Calculated properties

ordered In0.5GaAl0.5O3 (space group R3) by PBEsol => ΔE_mix vs. R3 In3AlO6 and R3 Ga3AlO6 16.44 meV/atom